According to HISS+SOC, CsTl2BiF6 (space group R3) has a theoretical band-gap energy of 5.39 eV.

According to HSE06 hybrid DFT, Ga4C2SSe (space group I-4) has a theoretical band-gap energy of 2.25 eV.

At the DFT (PBEsol) level, C15 Cr2Zr (space group Fd-3m) shows a theoretical band-gap energy of 0.00 eV.

According to HSE06 hybrid DFT, Zr4N2SbS (space group P-6m2) has a theoretical band-gap energy of 0.00 eV.

At the r2SCAN+rVV10 level, rhombohedral Sb2Te3 (space group R-3m) (under uniaxial strain of -0.8% in the [1-100] direction) shows a theoretical band-gap energy of 0.28 eV. Experiment gives unstrained Sb2Te3 (rhombohedral, R-3m) a band gap of 0.3 eV.

According to DFT (PBEsol), LiBa2SbO (space group P4/mmm) has a theoretical band-gap energy of 0.00 eV.

At the DFT-LDA level, Na3AuO (space group Pm-3m) shows a theoretical band-gap energy of 0.99 eV.

According to DFT (PBEsol), MgPb5SSe5 (space group P2/m) (under biaxial strain of +4.5% in the (001) plane) (remark: doubtful: the gap is so narrow that the bands may be crossed or inverted) has a theoretical band-gap energy of 0.04 eV.

At the HSE06 hybrid DFT level, Ba2SH2 (space group P-3m1) (under 6 GPa) shows a theoretical band-gap energy of 3.00 eV.

At the r2SCAN meta-GGA level, LaTaO4 (space group I41/a) (at 1.5 GPa) shows a theoretical band-gap energy of 5.21 eV.

According to r2SCAN meta-GGA, TiRu3 (space group Pm-3m) has a theoretical band-gap energy of 0.00 eV.

At the DFT (PBEsol) level, RuPb2 (space group I4/mcm) shows a theoretical band-gap energy of 0.00 eV.

According to r2SCAN+SOC, AlAu2Cu9 (space group P-3m1) has a theoretical band-gap energy of 0.00 eV.

At the r2SCAN+D3(BJ)-ATM level, ordered Ga0.5Al0.5Sb (space group Pmm2) shows a theoretical band-gap energy of 1.00 eV.

According to HSE06 hybrid DFT, Y3Ru2Cu (space group P4/mmm) has a theoretical band-gap energy of 0.00 eV.

According to DFT-LDA, Ti3Ir2NiZn3 (space group P-62m) has a theoretical band-gap energy of 0.00 eV.